| Compound | Symmetry | System | Method | Remark | Result |
|---|---|---|---|---|---|
| IrAl | Pm-3m | Ru on Al's site | r2SCAN | - | Bader charge of Ru -0.01 e; magnetic moment of Ru 0.35 μB; relaxation volume 3.1 Å³; shortest Ru-Ir distance 2.65 Å; shortest Ru-Al distance 2.94 Å |
| (2×2)-O_hcp/Ru(0001) at θ_O = 0.25 | - | surface Ru atom (bonded to O and 9 Ru, and to Cl of the adsorbate; 1.1 Å below the adsorbate-free surface's top heavy atom; one of 4 alike) beside reacted SiMeCl3 (split into CH3ClSi (on O and Ru) and 2 × Cl (on Ru)), coverage 0.99 per nm² | r2SCAN on r2SCAN+rVV10 geometries | other products may be lower | Bader charge of Ru (ground state) 0.34 e; Bader charge of Ru (with the core hole, counting its charge) 0.01 e; range of the initial-state Ru 3d5/2 shifts over the like atoms (highest less lowest) 0.11 eV |